Crystal & Space group & System & Theory & Result & experiment \\
\hline
sulfur(VI) fluoride (SF$_{6}$) & No. 12 & (201) surface plane & r2SCAN+rVV10 & E$_{surf}$ 0.11 J/m² & - \\
Pd$_{2}$SrGe$_{2}$ & No. 139 & - & r2SCAN+DMFT at 600 K with a fixed double counting, paramagnetic & DMFT gap in the paramagnetic phase 0.0 eV; m*/m$_{DFT}$ from DMFT 1.01; instantaneous on-site magnetic moment m$_{inst}$ (DMFT) 0.701 Bohr magnetons; DMFT persistent local moment 0.01 Bohr magnetons & band gap 0 eV (ThCr2Si2 type, a metal, no gap) \\
zinc-blende CdSe & F-43m & - & r2SCAN meta-GGA & bulk modulus K 51 GPa & CdSe (P63mc): bulk modulus 53 GPa \\
CoSi2 & I4/mcm & - & r2SCAN meta-GGA & magnetization M 0.00 Bohr magnetons per atom & - \\
GaMn$_{6}$ZrGe$_{5}$ & No. 187 & - & r2SCAN meta-GGA & largest atomic magnetic moment 2.46 Bohr magnetons; saturation magnetisation μ_0M_s 0.00 T; magnitude of the spin polarisation P at the Fermi energy 0.00 %; energy of the lowest non-ferromagnetic order relative to the ferromagnetic state -5 meV per magnetic atom & - \\
AgLiF$_{2}$ & No. 166 & - & r2SCAN meta-GGA & mass density 5.36 g/cc; E$_{hull}$ (compound itself excluded from the hull) 28 meV per atom; energy of cohesion 3.69 eV per atom & - \\
Y$_{2}$Ba$_{3}$O$_{5}$F$_{2}$ & No. 139 & - & r2SCAN meta-GGA & mass density 5.40 g/cc; E$_{hull}$ (compound itself excluded from the hull) 21 meV per atom; energy of cohesion 6.10 eV per atom & - \\
Fe5SiO8 & R3m & - & r2SCAN+U & bulk modulus K 184 GPa & - \\
V$_{5}$Ge$_{3}$B & No. 193 & treated as non-magnetic & r2SCAN meta-GGA & bulk modulus K 198 GPa & - \\
TmNiI & P-3m1 & - & r2SCAN+rVV10 & E$_{form}$ -0.96 eV per atom & - \\
sphalerite zinc monoselenide & - & - & GW (G0W0 from HSE06) & calculated bandgap energy 3.00 eV & band gap 2.8 eV (0 K) \\
Rh$_{2}$MnSc & No. 123 & - & r2SCAN meta-GGA & bulk modulus K 159 GPa & - \\